DFT results

We ran r²SCAN+rVV10 on the reaction O-SiI3* + H2O → O-SiI2(OH)* + HI (co-reactant's ligand exchange; following O-H* + SiI4 → O-SiI3* + HI; the grafted Si is bonded to one O of the surface) on α-cristobalite SiO2(101) with 4.9 single silanols per nm² (1.63 nm² cell) (remark: so low a frequency is only rough) and found that its lower bound for the imaginary frequency ν‡ at the saddle point is 67 1/cm.